When the TiNF2 + H → TiNF + HF reaction with all species adsorbed on N/Ti-terminated TiN(100) is calculated with optB88-vdW//rev-vdW-DF2 (remark: the same calculation in rev-vdW-DF2 missed its lab check; freeing the products takes more than this barrier; a reactant or product has no intact minimum), the transition-state energy relative to the separately adsorbed reactants is 2.27 eV.